* NbC [Fm-3m], Pd migration by the interstitial mechanism: DFT (r2SCAN) net Bader charge of the Pd atom in the transition state -0.24 e, transition-state palladium magnetic moment 0 μ_B, saddle-point relaxation volume 24.6 Å³, nearest palladium-carbon distance at the transition state 1.96 Å, nearest palladium-niobium distance at the transition state 2.25 Å
* niobium subnitride [P-31m], Pd_i: DFT (r2SCAN) Pd Bader charge -0.95 e, μ(Pd) 0 μ_B, Ω_rel 15.7 Å³, minimum Pd-Nb distance 2.44 Å, minimum Pd-N distance 2.62 Å
* iron palladium [P4/mmm], CuAu-type (L1₀) structure: DFT-PBEsol QTAIM atomic charge of Pd at the site neighbouring 8 Fe and 4 Pd -0.47 e, QTAIM atomic charge of Fe at the site neighbouring 8 Pd and 4 Fe 0.47 e, atomic magnetic moment of Pd 0.39 μ_B, atomic magnetic moment of Fe 2.87 μ_B
* Os [P63/mmc], Pd migration by the vacancy mechanism, on Os's site, paired with a vacancy of Os: DFT (r2SCAN) QTAIM charge of Pd in the ground-state configuration -0.19 e, m_Pd, lowest-energy state 0 μ_B, ground-state relaxation volume -3.5 Å³, d_min(Pd-Os) in the lowest-energy configuration 2.69 Å